Simulation summary

Crystal  Space group  Theory  Average on-site force constant of N [N/m]  Average on-site force constant of H [N/m]  Average on-site force constant of Zn [N/m]  Average on-site force constant of C [N/m]  Average on-site force constant of S [N/m]  Average on-site force constant of O [N/m]
monoclinic C2H10N2O12S4Zn3  C2/c, no. 15  r2SCAN+rVV10  988  251  179  856  694  285